{"formula": "Rh(MeCp)(chd) adsorbed on Rh(211) precovered with 7.9 O per nm²", "case": "1.78 nm² cell, chd: 1,3-cyclohexadiene", "xc": "optB88-vdW//rev-vdW-DF2", "remark": "the same calculation in rev-vdW-DF2 missed its lab check on clean surfaces; the layer rearranges into a higher form than its reference, and a lower one may exist; an adsorbate's ring lies on the surface, and has nearly left its metal", "binding energy to the surface (negative if bound) [eV]": -1.22}